{"formula": "bare monoclinic HfO2(-111)", "case": "surface Hf atom (bonded to 5 O, and to F of the adsorbate; 1.0 Å below the adsorbate-free surface's top heavy atom) beside reacted NF3 (split into NO (with O from the slab, with no bond to the surface) and 3 × F (on Hf)), coverage 0.76 per nm²", "xc": "r²SCAN ΔSCF on r²SCAN+rVV10 geometries", "remark": "its lab check passed, but had no case like this; its calibration, in a metal, may not carry over; other products may be lower; less sure for a transition metal in a compound", "Hf 4f7/2 core-electron binding energy (CEBE) from the adsorbate-free substrate's vacuum level on a scale anchored to one measured line [eV]": 22.09}